Calculated properties

Cd4S3Te (space group R3m), (11-20) surface, 6.3 Å film
functional: HSE
surface energy: 0.32 J/m2